First-principles data

When octafluorocyclobutane adsorbed on bare Al(111) (undissociated, 0.91 molecules/nm²) is calculated with r²SCAN+rVV10, the ΔWF on adsorption is -0.08 eV.
We ran r²SCAN+rVV10 on RuCpEt(CO)2 adsorbed on bare β-Mo2N(001) (undissociated, 0.69 molecules/nm²) (remark: partly dissociated, with a bond stretched by over 18%; the surface is metastable, as it has a lower form) and found that its ΔWF on adsorption is 0.15 eV.
When Ti(N(CH3)2)2Cl2 adsorbed on Al-terminated Al3Ti(110) precovered with 17.9 Ti per nm² (surface cell area 1.4 nm²) is calculated with rev-vdW-DF2 (remark: the surface itself rearranges; the program warned about an electronic state; the layer rearranges into a lower form than its reference; it may split as it lands), the adsorption-induced work function shift Δφ is -0.34 eV and the maximum harmonic vibrational wavenumber of the adsorbate is 2970 1/cm.
We ran rev-vdW-DF2 on Ti(HCl)(NH2)CpCl2 adsorbed on N/Ti-terminated TiN(100) (remark: some starts fell apart, so it may be short-lived) and found that its adsorbate-induced work function change, one adsorbate per 1.34 nm² is 0.63 eV.